DFT results

Crystal & Symmetry & System & Functional & Remark & Result \\
\hline
gas-phase conversion of Ru(trimethylenemethane)(CO)$_{2}$ to RuH(PH$_{2}$)(trimethylenemethane)(CO)$_{2}$ by oxidative addition of PH$_{3}$ & - & tmm: trimethylenemethane & ωB97X-D3(BJ) & - & Hirshfeld charge on the Ru in the first reactant 0.34 e; P-H distance (reacting bond in the second reactant) 1.42 Å; P-H Mayer bond order (reacting bond in the second reactant) 0.98; Hirshfeld charge on the P in the second reactant 0.02 e \\
cubic AlSb (aluminum antimonide) & #216 & Ca$_\text{Al}$ center & r2SCAN+rVV10 & - & distance from the Ca atom to its nearest neighbour, Sb (charge +1) 3.02 Å; displacement of the Ca atom from the lattice site (charge +1) 1.27 Å; distance from the Ca atom to its nearest neighbour, Sb (charge 0) 2.93 Å; displacement of the Ca atom from the lattice site (charge 0) 0.99 Å; distance from the Ca atom to its nearest neighbour, Sb (charge -1) 2.88 Å; displacement of the Ca atom from the lattice site (charge -1) 0.75 Å \\
clean Cu$_{2}$O(111) surface & - & surface Cu atom (bonded to O, and to Zn of the adsorbate; 1.2 Å below the adsorbate-free surface's top heavy atom) beside reacted ZnEt2 (split into C2H5Zn (on Cu and O) and C2H5O (with O from the slab, with no bond to the surface)), 0.81 nm⁻² coverage & HSE06 ΔSCF on r2SCAN+rVV10 geometries & its lab check passed, but had no case like this; another termination may be more stable; the surface is metastable, as it has a lower form; includes a rearrangement of the slab; its calibration, in a metal, may not carry over; other products may be lower; less sure for a transition metal in a compound & core-level Cu 2p3/2 binding energy (from the vacuum level of the adsorbate-free surface, calibrated to one measured line) 938.04 eV \\
wurtzite AlN & P63mc & Zr on Al's site next to a vacancy of Al, charge 0, spin 1, about Cs symmetry, nucleus: N with 2 Al at 1.81 Å and 1 Zr at 1.95 Å, 3.31 Å from the atom with the most spin & HSE06 & - & isotropic ¹⁴N hyperfine coupling a 2.47 MHz; axial ¹⁴N hyperfine coupling b (A∥ = a + 2b) 0.96 MHz; quadrupole coupling eQVzz/h of ¹⁴N -1.30 MHz; field-gradient asymmetry η 0.35; net spin on the atom (in its Voronoi cell) 0.041 electrons; net s spin on the atom (in its PAW sphere) 0.002 electrons \\